Computed values

Compound  Symmetry  Case  Method  Calculated energy gap [eV]  measured
TaW3S5Te3  P3m1  -2.25% biaxial strain in the (0001) plane  HSE06+D3(BJ)  0.0  -
BaSrBi4O12  C2/m  +1.6% biaxial strain in the (001) plane  DSH  3.8  -
SrSnO3  Imma  +2.4% uniaxial strain along [010]  PBEsol+D3(BJ)  1.6  unstrained SrSnO3 (perovskite, Pnma): optical gap 4.06 eV
Mg3Pd4Al2  P-3m1  on the lattice of Mg3Pd4Hg2  DFT (r2SCAN)  0.0  -